Calculated properties

Compound & Space group & Theory & Valley splitting of the valence edge in r2SCAN [meV] \\
\hline
Zr2RuPtSb2 & R3m & r2SCAN with spin-orbit coupling & 0.000 \\
BiGaO3 & R3c & r2SCAN with spin-orbit coupling & 23 \\
LiCaBi intermetallic & No. 189 & r2SCAN with spin-orbit coupling & 0.000 \\